Calculated properties

We ran HSE06 at r2SCAN's lattice on the (Al_Zn + V_Zn) complex in B4 ZnO (C1 geometry, q = -1) (remark: the defect has a further local mode, which wasn't calculated) and found that its average Al–O bond length over 3 bonds to the defect Al is 1.773 Å.